{"compound": "CdGeP2 chalcopyrite", "system": "Pb_Ge defect, 1/8 substitution", "method": "hybrid DFT (HSE06)", "remark": "doubtful: it includes the strain energy of another functional's geometry", "ΔE_sub [eV]": 1.02}